Calculated properties

Ba2LaC10O3 (space group P2_1/c)
functional: DFT (r2SCAN)
D_calc: 4.22 g/cm3
energy above the convex hull of competing phases: 5 meV atom⁻¹
energy of cohesion: 6.91 eV per atom
D(EF): 0.17 per eV per atom

Ta-Ag-Al compound TaAg55Al8 (space group P4/mmm)
functional: DFT (r2SCAN)
D_calc: 9.64 g/cm3
energy above the convex hull of competing phases: 44 meV atom⁻¹
energy of cohesion: 3.04 eV per atom
D(EF): 0.28 per eV per atom

Zr3Tl2C2 (space group R-3m)
functional: DFT (r2SCAN)
D_calc: 9.17 g/cm3
energy above the convex hull of competing phases: 86 meV atom⁻¹
energy of cohesion: 5.87 eV per atom
D(EF): 0.59 per eV per atom

MgTi36CdSi16N18 (space group P-6m2)
functional: DFT (r2SCAN)
D_calc: 4.76 g/cm3
energy of cohesion: 5.89 eV per atom
D(EF): 0.377 per eV per atom

KMn2Fe8GaAs4 (space group P4/m)
functional: DFT (r2SCAN)
D_calc: 6.40 g/cm3
energy above the convex hull of competing phases: 110 meV atom⁻¹
energy of cohesion: 3.85 eV per atom
D(EF): 0.42 per eV per atom

Ti-Ta-Al compound Ti2TaAl (space group I4/mmm)
functional: DFT (r2SCAN)
D_calc: 7.49 g/cm3
energy of cohesion: 5.43 eV per atom
D(EF): 0.835 per eV per atom

Th2GeAs (space group R-3m)
functional: DFT (r2SCAN)
D_calc: 9.13 g/cm3
energy above the convex hull of competing phases: 0 meV atom⁻¹
energy of cohesion: 5.94 eV per atom
D(EF): 0.44 per eV per atom

ZnCoS2 (zinc cobalt sulfide) (space group I-42d)
functional: r2SCAN+rVV10
D_calc: 4.21 g/cm3
energy above the convex hull of competing phases: 17 meV atom⁻¹
energy of cohesion: 3.92 eV per atom

Sc3HfCu8 (space group P4/mmm)
functional: DFT (r2SCAN)
D_calc: 7.67 g/cm3
energy above the convex hull of competing phases: 3 meV atom⁻¹
energy of cohesion: 4.36 eV per atom
D(EF): 0.34 per eV per atom

Pr7In3O2 (praseodymium indium oxide) (space group Cmmm)
functional: DFT (r2SCAN)
D_calc: 7.20 g/cm3
energy above the convex hull of competing phases: 33 meV atom⁻¹
D(EF): 0.50 per eV per atom

NaY11Zr3TcO24 (space group P1)
functional: DFT (r2SCAN)
D_calc: 5.01 g/cm3
energy above the convex hull of competing phases: 109 meV atom⁻¹
energy of cohesion: 6.99 eV per atom

Pt-Cd compound PtCd (space group P2_13)
functional: DFT (r2SCAN)
D_calc: 14.46 g/cm3
energy above the convex hull of competing phases: 144 meV atom⁻¹
energy of cohesion: 3.63 eV per atom
D(EF): 0.41 per eV per atom

Sn2WO5 (tin tungsten oxide) (space group P2_1/c)
functional: r2SCAN+rVV10
D_calc: 6.36 g/cm3
energy above the convex hull of competing phases: 29 meV atom⁻¹
energy of cohesion: 5.59 eV per atom

KLa2Sb3O11 (space group Pn-3)
functional: DFT (r2SCAN)
D_calc: 6.28 g/cm3
energy of cohesion: 5.08 eV per atom

ordered Mg0.5Cd0.5As2 (space group F222)
functional: DFT (r2SCAN)
D_calc: 4.86 g/cm3
energy above the convex hull of competing phases: 25 meV atom⁻¹
energy of cohesion: 2.66 eV per atom

LuZr2Pt3Sn2Bi (space group Imm2)
functional: DFT (r2SCAN)
D_calc: 11.43 g/cm3
energy of cohesion: 5.73 eV per atom